Simulation summary

formula & space group & case & measured & method & remark & result \\
\hline
trigonal Cu6Br5Cl & P31m & - & - & LDA & - & longitudinal speed of sound in a polycrystal 3.738 km/s; transverse speed of sound in a polycrystal 1.365 km/s; elastic Debye temperature 168.0 K \\
monoclinic ZrNb2CN2 & C2/m & - & - & r²SCAN+rVV10 & - & density of states within about 0.4 eV of the Fermi level 0.345 states/eV per atom \\
Cu & Fm-3m & neutral Cu vacancy, 27-atom cell & - & PBE & - & mean outward shift of the defect site's first shell of neighbours -0.024 Å; largest shift of a host atom 0.024 Å \\
monoclinic PtNi3(001) slab & C2/c & 5.5 Å film & - & PBE & - & surface energy 2.07 J/m2 \\
orthorhombic ordered Sn0.75Si0.25O2 & Cmmm & neutral V_{O} (next to 3 Sn), 24-atom cell, from the pure elements & - & MS2 & doubtful: it includes the strain energy of another functional's geometry & defect formation energy 4.44 eV \\
hexagonal TiMo3S8 & P-6m2 & - & - & r2SCAN & - & density of states within about 0.4 eV of the Fermi level 0.128 states/eV per atom \\
cubic nickel antimony sulfide (NiSbS) & P213 & - & - & rSCAN & - & density of states within about 0.4 eV of the Fermi level 0.453 states/eV per atom \\
ordered AlSe0.5S0.5 & - & neutral V_{Se} in a sheet, 36-atom cell & - & HSE06 & doubtful & electron affinity 3.96 eV \\
MgCdZnO3 & P3m1 & neutral Li interstitial, 36-atom cell & - & PBEsol & - & largest shift of a host atom 0.174 Å \\
rhombohedral bismuth & - & Sb_{Bi}, 12.5% Sb & - & r2SCAN & doubtful & density of states within about 0.4 eV of the Fermi level 0.153 states/eV per atom \\
CuPt-ordered InGaAs2 & R3m & (11-20) surface, 6.2 Å film & bulk Ga0.5In0.5As (alloy, F-43m): band gap 0.81 eV & RPBE & - & computed band gap 0.38 eV \\
orthorhombic sodium tantalate(001) slab & Pnma & 5.5 Å film & - & PBE & - & mean distance to the nearest neighbour 1.978 Å; distance between the film's outermost nuclei 4.722 Å; shortest distance between two atoms 1.819 Å \\